formula & case & functional & remark & result \\
\hline
gaseous VO(OiPr)2⁺ & cation of: diisopropoxooxovanadium & ωB97M-V//ωB97X-D3(BJ) & - & multiplicity of the most stable spin state 1 \\
gaseous SiH2(CH2)(CH3) & - & ωB97M-V//ωB97X-D3(BJ) & - & lowest-energy spin multiplicity 2 \\
gaseous AuO⁺ & cation of: gold monoxide & ωB97M-V//ωB97X-D3(BJ) & - & multiplicity of the most stable spin state 3 \\
gaseous MoO2Et⁻ & rearranged, anion of: ethyldioxomolybdenum & ωB97M-V//ωB97X-D3(BJ) & - & multiplicity of the most stable spin state 1 \\
gaseous RhO2 & - & ωB97M-V//PBE0-D3(BJ) & - & multiplicity of the electronic ground state 2 \\
gaseous In(mmp) & mmp: 1-methoxy-2-methyl-2-propoxo & ωB97M-V//PBE0-D3(BJ) & - & multiplicity (2S + 1) of the ground state 1 \\
gaseous ReO2⁺ & cation of: rhenium dioxide & ωB97M-V//ωB97X-D3(BJ) & a ground state's spin is unsure & multiplicity of the most stable spin state 3 \\
gaseous W(CO)3(PH3)⁺ & cation of: tricarbonyl(phosphine)tungsten & ωB97M-V//ωB97X-D3(BJ) & - & multiplicity of the most stable spin state 2 \\
gaseous Co(PF3)3⁺ & cation of: tris(trifluorophosphine)cobalt & ωB97M-V//ωB97X-D3(BJ) & - & multiplicity of the most stable spin state 3 \\
gaseous MnO3⁺ & rearranged, cation of: manganese trioxide & ωB97M-V//ωB97X-D3(BJ) & spin-contaminated & multiplicity of the most stable spin state 3 \\
gaseous Co(MeCp)(CO)2 & - & ωB97M-V//PBE0-D3(BJ) & - & multiplicity (2S + 1) of the ground state 1 \\
gaseous PtCl2 & name: platinum dichloride & ωB97M-V//ωB97X-D3(BJ) & - & multiplicity of the most stable spin state 3 \\
gaseous TaI4⁺ & cation of: tantalum tetraiodide & ωB97M-V//ωB97X-D3(BJ) & - & multiplicity of the most stable spin state 1 \\
gaseous HfCp2(OH)⁺ & cation of: bis(cyclopentadienyl)(hydroxo)hafnium & ωB97M-V//ωB97X-D3(BJ) & - & multiplicity of the most stable spin state 1 \\
gaseous PMe2 & - & ωB97M-V//PBE0-D3(BJ) & - & multiplicity (2S + 1) of the ground state 2 \\
gaseous Fe(O2CH)2⁺ & cation of: bis(formato)iron & ωB97M-V//ωB97X-D3(BJ) & - & multiplicity of the most stable spin state 6 \\